Computed values

## TaRu5(10-10) surface (P-62m), 8.2 Å film
r2SCAN results
specific surface energy: 3.1 J/m²

## SrTl2O2 (R-3m)
MACE-MPA-0+D3(BJ) (machine-learned potential) results
enthalpy of formation: -1.6 eV/atom